DFT results

ScFeSi (space group P4/nmm), (100) surface, 11.7 Å film; rMS-RPBEl; electronic DOS in a window of about ±0.2 eV centered on the Fermi energy 0.745 states/eV per atom; DOS spin polarization near E_F -18.23 %; maximum local spin moment 1.735 μB
Ir-Rh compound Ir₈Rh (space group I4/mmm), (100) face, 16.2 Å thick film; MS-B86bl; electronic DOS in a window of about ±0.2 eV centered on the Fermi energy 1.169 states/eV per atom
Pd-Ni-Cu compound Pd₃NiCu₂ (space group P4/mmm); rev-vdW-DF2+SOC; electronic DOS in a window of about ±0.2 eV centered on the Fermi energy 0.844 states/eV per atom; maximum local spin moment 0.829 μB; maximum on-site orbital magnetic moment (absolute value) 0.091 μB
Fe-Co compound Fe₂Co₃ (space group R3̄m); LDA; electronic DOS in a window of about ±0.2 eV centered on the Fermi energy 0.964 states/eV per atom; DOS spin polarization near E_F -57.43 %; maximum local spin moment 2.539 μB; E_MAE (easy axis > 0) 0.003 meV atom⁻¹; magnetocrystalline anisotropy energy per unit volume (positive values favor an easy axis) 0.049 MJ/m³; M_orb for the most magnetic atomic species 0.053 μB
Ti-W-Co compound Ti₃WCo₂ (space group P4/mmm), (110) face, 8.6 Å thick film; PBEsol; electronic DOS in a window of about ±0.2 eV centered on the Fermi energy 1.061 states/eV per atom
Au-Zn compound AuZn (space group P2₁3); HISS+SOC (remark: doubtful); electronic DOS in a window of about ±0.2 eV centered on the Fermi energy 0.216 states/eV per atom
titanium manganese antimonide TiMnSb (space group Pnma), (100) face, 13.4 Å thick film; r2SCAN+rVV10 (remark: doubtful); electronic DOS in a window of about ±0.2 eV centered on the Fermi energy 0.489 states/eV per atom; DOS spin polarization near E_F -52.84 %; maximum local spin moment 3.522 μB
Ti-Rh-Zn compound Ti₃RhZn₂ (space group P4mm), (110) face, 8.8 Å thick film; r2SCAN; electronic DOS in a window of about ±0.2 eV centered on the Fermi energy 0.925 states/eV per atom
Ba-Pt-Zn compound BaPtZn₃ (space group I4mm), (100) face, 8.8 Å thick film; PBEsol (remark: doubtful: the cells may differ in a second way, such as a distortion that only some of them made, so their differences needn't come from the stated change); electronic DOS in a window of about ±0.2 eV centered on the Fermi energy 0.503 states/eV per atom
Ni2AuInSb (space group P3m1); rVV10; electronic DOS in a window of about ±0.2 eV centered on the Fermi energy 0.408 states/eV per atom
Ti-Rh compound TiRh, (001)-oriented film, thickness: approx. 8 Å; LDA; electronic DOS in a window of about ±0.2 eV centered on the Fermi energy 0.863 states/eV per atom
lanthanum cobalt nickel phosphide LaCoNiP₂, (100)-oriented film, thickness ≈ 8 Å, Y substituted for the outermost La; r2SCAN; electronic DOS in a window of about ±0.2 eV centered on the Fermi energy 0.594 states/eV per atom
Pt-Cu-Al compound PtCuAl, (110)-oriented film, thickness ≈ 8 Å, Co substituted for the outermost Cu; HSE06; electronic DOS in a window of about ±0.2 eV centered on the Fermi energy 0.210 states/eV per atom; DOS spin polarization near E_F 10.20 %; maximum local spin moment 2.287 μB
titanium aluminum oxide Ti₃AlO (space group Cmcm), (110) face, 8.7 Å thick film; MS-B86bl; electronic DOS in a window of about ±0.2 eV centered on the Fermi energy 0.896 states/eV per atom
terbium nickel phosphide TbNi₂P₂ (space group I4/mmm), (100) face, 7.7 Å thick film; PBEsol (remark: doubtful); electronic DOS in a window of about ±0.2 eV centered on the Fermi energy 1.801 states/eV per atom
Fr2WOCl5 (space group I4mm); r2SCAN+rVV10; electronic DOS in a window of about ±0.2 eV centered on the Fermi energy 0.481 states/eV per atom
Mg-Zr compound Mg₃Zr₂ (space group R3̄m); r2SCAN; electronic DOS in a window of about ±0.2 eV centered on the Fermi energy 0.627 states/eV per atom
Sc-Hf-Cu compound ScHfCu, (100)-oriented film, thickness: approx. 8 Å; LDA; electronic DOS in a window of about ±0.2 eV centered on the Fermi energy 1.375 states/eV per atom
Y4CTe2 (space group C2/m), (001) surface, 21.8 Å film; LDA; electronic DOS in a window of about ±0.2 eV centered on the Fermi energy 0.665 states/eV per atom
Ta-V-W compound TaV₅W₄ (space group P4/mmm), (101) face, 9.0 Å thick film; HSE06; electronic DOS in a window of about ±0.2 eV centered on the Fermi energy 0.631 states/eV per atom
Y-Rh-Ga compound YRhGa (space group Pnma), (010) face, 8.5 Å thick film; SG4; electronic DOS in a window of about ±0.2 eV centered on the Fermi energy 0.715 states/eV per atom
Sr-Au-Sn compound SrAu₂Sn₂ (space group P2₁/m), (010) face, 9.2 Å thick film; r2SCAN; electronic DOS in a window of about ±0.2 eV centered on the Fermi energy 0.478 states/eV per atom
Ta2WMo3N4 (space group P4mm), (110) surface, 6.4 Å film; BEEF-vdW; electronic DOS in a window of about ±0.2 eV centered on the Fermi energy 0.523 states/eV per atom
VZrCN (space group R3̄m); vdW-DF3-opt1; electronic DOS in a window of about ±0.2 eV centered on the Fermi energy 0.496 states/eV per atom
Ti-Ni compound Ti₅Ni₃ (space group P4/mmm); LDA; electronic DOS in a window of about ±0.2 eV centered on the Fermi energy 1.116 states/eV per atom
BaSrGe3 (space group Cmcm), (001) surface, 6.3 Å film; PBEsol; electronic DOS in a window of about ±0.2 eV centered on the Fermi energy 0.602 states/eV per atom
Mg-Hf-Au compound Mg₃HfAu₄ (space group P4/mmm), (110) face, 4.6 Å thick film; HSE06 (remark: doubtful); electronic DOS in a window of about ±0.2 eV centered on the Fermi energy 0.578 states/eV per atom
Ti-Rh compound Ti₂Rh₃ (space group I4/mmm), (001) face, 7.5 Å thick film; HSE06; electronic DOS in a window of about ±0.2 eV centered on the Fermi energy 0.727 states/eV per atom
Zr3PtCu2Al3 (space group P-62m); r2SCAN; electronic DOS in a window of about ±0.2 eV centered on the Fermi energy 0.444 states/eV per atom
TiPdIn (space group P63/mmc), (10-10) surface, 4.0 Å film; PBEsol; electronic DOS in a window of about ±0.2 eV centered on the Fermi energy 1.558 states/eV per atom
zirconium cobalt germanide Zr₂CoGe (space group P2₁/m), (001) face, 6.9 Å thick film; SOGGA; electronic DOS in a window of about ±0.2 eV centered on the Fermi energy 0.977 states/eV per atom
MoCoP (space group Pnma), (100) surface, 8.6 Å film; HSE06; electronic DOS in a window of about ±0.2 eV centered on the Fermi energy 0.467 states/eV per atom